PET-MAD-S 1.6 (machine-learned potential) gives SnGe$_2$Si$_4$C$_3$ (space group #8) a V/N of 15 A^3/atom.
LDA gives Br$_{\mathrm{F}}$ (6-fold site) in cesium sodium fluoride (CsNa$_2$F$_3$) (space group #71) (site fraction 1/15) (remark: doubtful: it includes the strain energy of another functional's geometry) a substitution energy E$_{sub}$ of 2.6 eV.
MS-PBEl gives a substitutional vanadium impurity at the tantalum site in TaRe$_3$S$_4$Te$_4$ (space group #160) (site fraction 1/4) a density of states within about 0.4 eV of the Fermi energy of 0.394 states/eV per atom.
HSE06 gives neutral V$_{\mathrm{Ti}}$ in barium titanium niobium oxide (BaTi$_2$Nb$_2$O$_6$) (space group #123) (pure-element reservoirs, 33-atom supercell) (remark: doubtful: it includes the strain energy of another functional's geometry) a formation energy of 4.2 eV.
r2SCAN gives Sb$_{\mathrm{As}}$ in wurtzite GaAs (space group #186) (site fraction 1/24) a substitution energy E$_{sub}$ of 0.7 eV.
PET-OMat-S (machine-learned potential) predicts that intermetallic ScPd$_4$Ga$_2$Al (space group #166) has a wavenumber of the lowest-lying optical phonon at the Brillouin zone centre (negative if imaginary) of 59.93 cm^-1.
SOGGA11 predicts that intermetallic MoRu$_2$Ni$_2$ (space group #42) has a density of states within about 0.4 eV of the Fermi energy of 1.303 states/eV per atom.
r²SCAN+SOC gives O substituting for N (site 2 of 4) in HfZr6N7 (space group I4/mmm) (7.14% O) a density of states within about 0.4 eV of the Fermi energy of 0.331 states/eV per atom.
PBEsol gives the intermetallic Ag$_2$Cu$_7$ (11$\bar{2}$0) surface (space group #162) (d$_{slab}$ = 9.1 Å) an E$_{vac}$ − E$_F$ of 4.6 eV.
LDA predicts that a (100)-oriented surface of strontium sulfide (SrS$_3$) (space group #113) (d$_{slab}$ = 13.3 Å) has an electron affinity χ of 4.0 eV.
r2SCAN gives a neutral Mg vacancy in MgY3Ir2RhZn2 (space group Amm2) (36-atom cell, from the pure elements) a formation energy of 1.6 eV.
r²SCAN+SOC gives Y$_{\mathrm{Rh}}$ in intermetallic TiRh$_3$ (space group #221) (site fraction 1/24) (remark: doubtful: it includes the strain energy of another functional's geometry) a substitution energy E$_{sub}$ of 1.0 eV.